| compound | symmetry | case | functional | result |
|---|---|---|---|---|
| Br<sub>2</sub>Cl<sub>4</sub>CsKMn | I-4m2 | - | HSE06 | max. atomic spin moment m<sub>s</sub> 3.326 Bohr magnetons |
| InPtSr | P-62m | - | SevenNet-0 (machine-learned potential) | polycrystalline shear modulus in the Voigt-Reuss-Hill approximation 19.06 GPa; Hill Young's modulus E<sub>H</sub> 52.28 GPa; c<sub>11</sub> 93.46 GPa; c<sub>12</sub> 51.84 GPa; c<sub>13</sub> 60.31 GPa; c<sub>33</sub> 78.61 GPa |
| Ga<sub>2</sub>InP<sub>3</sub> | C2/m | (100) face, 11.9 Å slab | HSE06 | theoretical minimum direct band gap 1.277 eV |
| Br<sub>6</sub>CsMnY | P312 | - | r²SCAN | unit cell dimension a 7.104 Å; c-axis length 8.208 Å |
| BeHgMgS<sub>3</sub> | P3m1 | (11-20) face, 7.7 Å slab | HSE06@PBE | theoretical minimum direct band gap 2.899 eV |
| Co<sub>2</sub>La<sub>3</sub>N<sub>3</sub>Si<sub>2</sub> | I4/mmm | (100) face, 7.5 Å slab | PBEsol | density of states within about 0.2 eV of the Fermi energy 0.348 states/eV per atom |
| Cd<sub>3</sub>MgSTe<sub>3</sub> | P3m1 | - | N12-SX | theoretical bandgap 1.70 eV |
| Sc5Si3 | P63/mcm | Bi substituting for Sc (8-fold site), 5% Bi | PBEsol | density of states within about 0.4 eV of the Fermi energy 0.703 states/eV per atom |